Computed values

AlBO3 in Pbcn was studied in r2SCAN0, where its calculated energy gap equals 9.5 eV.
TiRa4Si3O12 in P1 was studied in hybrid DFT (HSE06), where its calculated energy gap equals 5.4 eV.
Within hybrid DFT (HSE06), Cs2CuAlCl6 in I-42m is found to have a calculated energy gap of 4.6 eV.
YHBr2 in P6_3/mmc was studied in hybrid DFT (HSE06), where its calculated energy gap equals 4.6 eV.
Within DD-r2SCANH with spin-orbit coupling, Cu2ZnSiS4 in Pmn21 is found to have a calculated energy gap of 2.9 eV. In the lab, it shows a band gap of 3.04 eV (orthorhombic, wurtzite-derived).
Al2BaO4 in P2_12_12_1 was studied in DFT (r2SCAN), where its calculated energy gap equals 4.7 eV. In the lab, Al2BaO4 (P63) shows a band gap of 5.8 eV (approximate).
Within DFT (r2SCAN), CsCuF4 in I4/mcm (no spin) is found to have a calculated energy gap of 2.1 eV.
Within DFT (r2SCAN), Ra2RuH6 in Fm-3m is found to have a calculated energy gap of 2.1 eV.